CrSb3Se4S4 (C2/m, No. 12) by revTPSS -> net magnetic moment 0.2 μB per atom